orthorhombic Y2MgZn2 [Cmmm, #65] by r²SCAN → mean Bader basin volume (Y) 19.4 Å³, mean Bader basin volume (Mg) 22.7 Å³, mean Bader basin volume (Zn) 27.3 Å³
monoclinic K3VCl7 [Cm, #8] by r²SCAN+U+rVV10 → mean Bader basin volume (K) 21.8 Å³, mean Bader basin volume (V) 8.3 Å³, mean Bader basin volume (Cl) 31.2 Å³
orthorhombic Rb7O2BrCl2 [Imm2, #44] by r²SCAN+rVV10 → mean Bader basin volume (Rb) 29.8 Å³, mean Bader basin volume (O) 25.2 Å³, mean Bader basin volume (Br) 46.3 Å³, mean Bader basin volume (Cl) 39.7 Å³
monoclinic Sr2Hf3O8 [C2/m, #12] by r²SCAN → mean Bader basin volume (Sr) 18.0 Å³, mean Bader basin volume (Hf) 10.2 Å³, mean Bader basin volume (O) 16.3 Å³